ordered AgGa0.5Al0.5S2 (space group I-4, #82), Al vacancy, at the defect's most favorable μ limit
functional: r2SCAN with HSE06 band edges
formation energy with Fermi level at valence band top (charge -3): 6.78 eV

sulvanite Cu3NbTe4 (space group P-43m), I on Te's site, in the growth that favours it most
functional: r2SCAN+rVV10 with HSE06 band edges
remark: further charges may be stable
formation energy with Fermi level at valence band top (charge +1): 0.57 eV
formation energy with Fermi level at valence band top (charge 0): 1.65 eV
formation energy with Fermi level at valence band top (charge -1): 3.30 eV